DFT (r2SCAN) predicts that an In atom (bonded to 5 O; 3.17 Å from the defect) at interstitial H (charge -1; as H on metal; nearest metals Zn at 1.7 Å, Zn at 1.7 Å, In at 3.2 Å, In at 3.2 Å and Zn at 3.5 Å) in amorphous In-Ga-Zn-O (In:Ga:Zn = 2:1:2) (remark: not checked against measurements; a learned potential made the glass; usually not the lowest form at this charge; without the cell's charged background, about 0.2 eV higher per unit of positive charge; with the core hole its sign may differ) has an initial-state In 1s binding energy relative to the average for indium in the defect-free film of -0.17 eV and an initial-state In 1s core-level shift (CLS) from the same atom's binding energy in the pristine structure of 0.17 eV.
DFT (r2SCAN) predicts that an In atom (bonded to 5 O; 2.55 Å from the defect) at an O vacancy holding one H (charge +1; as H on metal; the missing O was bonded to 1 In and 2 Ga; nearest metals Ga at 1.7 Å, Ga at 2.1 Å, In at 2.5 Å, Ga at 3.0 Å and Zn at 3.6 Å) in amorphous In-Ga-Zn oxide (In:Ga:Zn = 3:2:1) (remark: not checked against measurements; a learned potential made the glass; without the cell's charged background, about 0.2 eV higher per unit of positive charge; with the core hole its sign may differ) has an initial-state In 1s binding energy relative to the average for indium in the defect-free film of 0.20 eV and an initial-state In 1s core-level shift (CLS) from the same atom's binding energy in the pristine structure of 0.03 eV.
DFT (r2SCAN) gives an In atom (bonded to 5 O; 3.58 Å from the defect) at interstitial H (charge +1; as a hydroxyl; nearest metals Ga at 2.5 Å, In at 2.7 Å, In at 2.7 Å, Ga at 2.8 Å and In at 3.1 Å) in amorphous In-Ga oxide (In:Ga = 1:1) (remark: not checked against measurements; a learned potential made the glass; without the cell's charged background, about 0.2 eV higher per unit of positive charge; with the core hole its sign may differ) an initial-state In 1s binding energy relative to the average for indium in the defect-free film of 0.25 eV and an initial-state In 1s core-level shift (CLS) from the same atom's binding energy in the pristine structure of -0.01 eV.
DFT (r2SCAN) predicts that an In atom (bonded to 6 O; 2.70 Å from the defect) at interstitial H (charge +1; as a hydroxyl; nearest metals Ga at 2.4 Å, Zn at 2.6 Å, Zn at 2.7 Å, In at 2.7 Å and Ga at 3.0 Å) in amorphous In-Ga-Zn-O (In:Ga:Zn = 2:1:3) (remark: not checked against measurements; a learned potential made the glass; without the cell's charged background, about 0.2 eV higher per unit of positive charge; with the core hole its sign may differ) has an initial-state In 1s binding energy relative to the average for indium in the defect-free film of 0.18 eV and an initial-state In 1s core-level shift (CLS) from the same atom's binding energy in the pristine structure of 0.22 eV.
DFT (r2SCAN) predicts that an In atom (neighbours O at 2.07, 2.12, 2.14, 2.19 and 2.26 Å; nearest metal Ga at 2.95 Å; 2.86 Å from the defect) at interstitial H (charge +1; as a hydroxyl; nearest metals Ga at 2.5 Å, In at 2.9 Å, In at 2.9 Å, Ga at 3.0 Å and Ga at 3.2 Å) in amorphous indium gallium oxide with an atomic In:Ga ratio of 1:2 (remark: not checked against measurements; a learned potential made the glass; the structure isn't a minimum in HSE06; without the cell's charged background, about 0.2 eV higher per unit of positive charge; with the core hole its sign may differ) has an initial-state In 1s binding energy relative to the average for indium in the defect-free film of 0.20 eV and an initial-state In 1s core-level shift (CLS) from the same atom's binding energy in the pristine structure of 0.38 eV.
DFT (r2SCAN) predicts that an In atom (bonded to 5 O; 2.44 Å from the defect) at an O vacancy (charge 0; the missing O was bonded to 4 In; nearest metals In at 1.9 Å, In at 1.9 Å, In at 2.3 Å, In at 2.4 Å and In at 3.8 Å) in amorphous indium zinc oxide with an atomic In:Zn ratio of 5:1 (remark: not checked against measurements; a learned potential made the glass; it may ionize in a larger cell; with the core hole its sign may differ) has an initial-state In 1s binding energy relative to the average for indium in the defect-free film of 0.25 eV and an initial-state In 1s core-level shift (CLS) from the same atom's binding energy in the pristine structure of 0.22 eV.
DFT (r2SCAN) predicts that an In atom (bonded to 5 O; to 6 O without the defect; 2.23 Å from the defect) at an O vacancy (charge +2; the missing O was bonded to 3 In and 1 Ga; nearest metals In at 2.2 Å, Ga at 2.2 Å, In at 2.3 Å, In at 2.5 Å and In at 3.3 Å) in amorphous indium gallium oxide with an atomic In:Ga ratio of 3:1 (remark: not checked against measurements; a learned potential made the glass; the structure isn't a minimum in HSE06; without the cell's charged background, about 0.2 eV higher per unit of positive charge; with the core hole its sign may differ) has an initial-state In 1s binding energy relative to the average for indium in the defect-free film of 0.25 eV and an initial-state In 1s core-level shift (CLS) from the same atom's binding energy in the pristine structure of 0.53 eV.
DFT (r2SCAN) predicts that an In atom (bonded to 6 O; 3.81 Å from the defect) at an O vacancy holding one H (charge -1; as H on metal; the missing O was bonded to 2 In, 1 Ga and 1 Zn; nearest metals Ga at 1.8 Å, In at 2.1 Å, In at 2.2 Å, Zn at 2.2 Å and In at 3.5 Å) in amorphous In-Ga-Zn-O (In:Ga:Zn = 5:1:3) (remark: not checked against measurements; a learned potential made the glass; it may ionize in a larger cell; metals trap two of the electrons, and in HSE06 such forms are almost never as stable as charge +1; without the cell's charged background, about 0.2 eV higher per unit of positive charge; with the core hole its sign may differ) has an initial-state In 1s binding energy relative to the average for indium in the defect-free film of -0.14 eV and an initial-state In 1s core-level shift (CLS) from the same atom's binding energy in the pristine structure of -0.11 eV.